| Compound | Case | Functional | Remark | 0 K thermochemical threshold energy [eV] |
|---|---|---|---|---|
| gas-phase ion-pair formation e⁻ + MeNO2 → NO2⁻ + CH3⁺ + e⁻ | parent molecule: nitromethane | r2SCAN-D4//ωB97X-D3(BJ) | not checked against measurements | 10.47 |
| electron-attachment-induced dissociation of gaseous MnF into F⁻ and a neutral manganese atom | - | r2SCAN-D4//ωB97X-D3(BJ) | not checked against measurements | 1.88 |
| polar dissociation of an isolated SeBr2 molecule to SeBr⁺ and Br⁻ by electron impact | - | B2GP-PLYP-D3(BJ)//ωB97X-D3(BJ) | not checked against measurements | 7.76 |
| gas-phase electron–HfCl3(OAc) collision process yielding the HfCl2(OAc)⁺ fragment ion, a neutral Cl atom and 2 free electrons | - | B2GP-PLYP-D3(BJ)//ωB97X-D3(BJ) | not checked against measurements | 11.55 |
| gas-phase dissociative electron attachment e⁻ + c-C4H2F4 → C4H2F3⁻ (SMILES F[C]1C=CC1(F)F) + F | parent molecule: 3,3,4,4-tetrafluorocyclobutene | B2GP-PLYP-D3(BJ)//ωB97X-D3(BJ) | not checked against measurements | 3.69 |
| gas-phase ion-pair formation e⁻ + BMe2(NEtMe) → BMe(NEtMe)⁺ + CH3⁻ + e⁻ | - | r2SCAN-D4//ωB97X-D3(BJ) | not checked against measurements | 9.75 |
| the gas-phase dissociative ionization e⁻ + CuCl(CO) → Cu(CO)⁺ + Cl + 2 e⁻ | - | CCSD(T)//ωB97X-D3(BJ) | not checked against measurements | 11.67 |
| EI fragmentation WO(NH2)2 + e⁻ → [NH2]⁺ + WO(NH2) + 2e⁻ (gas phase) | - | ωB97M-V//ωB97X-D3(BJ) | not checked against measurements | 15.76 |
| the gas-phase dissociative ionization e⁻ + SnMeCl3 → SnMeCl2⁺ + Cl + 2 e⁻ | - | ωB97M-V//ωB97X-D3(BJ) | not checked against measurements | 11.57 |
| the gas-phase ion-pair formation e⁻ + SiH3(NSi2H6) → SiH3⁻ + NSi2H6⁺ (rearranged) + e⁻ | - | r2SCAN-D4//ωB97X-D3(BJ) | not checked against measurements | 9.04 |
| gas-phase ion-pair formation e⁻ + Ti(C5Me5) → Ti⁺ + C5Me5⁻ + e⁻ | - | PBE0-D3(BJ)//ωB97X-D3(BJ) | not checked against measurements; a ground state's spin is unsure | 8.78 |
| the gas-phase dissociative ionization e⁻ + GeCl2(NH2)2 → GeCl2(NH2)⁺ + NH2 + 2 e⁻ | - | PBE0-D3(BJ)//ωB97X-D3(BJ) | not checked against measurements | 11.19 |
| reaction CH2SH(g) + e⁻ → CH2(g) + SH⁻(g) | parent molecule: sulfanylmethyl radical | r2SCAN-D4//ωB97X-D3(BJ) | not checked against measurements | 1.54 |
| polar dissociation of an isolated CHI3 molecule to CI3⁺ and H⁻ by electron impact | - | B2GP-PLYP-D3(BJ)//ωB97X-D3(BJ) | not checked against measurements | 10.63 |
| polar dissociation of an isolated WH2F4 molecule to WH2F3⁺ and F⁻ by electron impact | - | r2SCAN-D4//ωB97X-D3(BJ) | not checked against measurements | 10.24 |
| gas-phase dissociative electron attachment e⁻ + SiMe3(OMe) → SiMe2(OMe) + CH3⁻ | - | PBE0-D3(BJ)//ωB97X-D3(BJ) | not checked against measurements | 3.90 |
| gas-phase dissociative ionization e⁻ + B(OEt)2 → B(OEt)⁺ + OEt + 2 e⁻ | - | PBE0-D3(BJ)//ωB97X-D3(BJ) | not checked against measurements; a structure keeps a stray imaginary mode | 12.26 |
| gas-phase dissociative ionization e⁻ + GaHEt2 → GaHEt + C2H5⁺ + 2 e⁻ | - | r2SCAN-D4//ωB97X-D3(BJ) | not checked against measurements | 11.01 |
| the gas-phase dissociative ionization e⁻ + TaF5(NMe3) → TaF5⁺ + NMe3 + 2 e⁻ | - | r2SCAN-D4//ωB97X-D3(BJ) | not checked against measurements | 14.70 |
| reaction CoClBr2(g) + e⁻ → CoClBr(g) + Br⁻(g) | - | CCSD(T)//ωB97X-D3(BJ) | not checked against measurements; some of this molecule's thresholds have a large triples correction | -1.94 |
| gas-phase ion-pair formation e⁻ + SiH3(NEtMe) → SiH2(NEtMe)⁺ + H⁻ + e⁻ | - | r2SCAN-D4//ωB97X-D3(BJ) | not checked against measurements | 9.21 |
| reaction SiH3(NSi2H6)(g) + e⁻ → SiH3(g) + NSi2H6⁻(g) | - | PBE0-D3(BJ)//ωB97X-D3(BJ) | not checked against measurements | 1.59 |
| dissociative electron ionisation of an isolated Si(SiH3)F molecule giving neutral Si(SiH3), F⁺ and 2 outgoing electrons | - | B2GP-PLYP-D3(BJ)//ωB97X-D3(BJ) | not checked against measurements | 23.29 |
| reaction WBr5(g) + e⁻ → WBr4(g) + Br⁻(g) | - | r2SCAN-D4//ωB97X-D3(BJ) | not checked against measurements | -1.14 |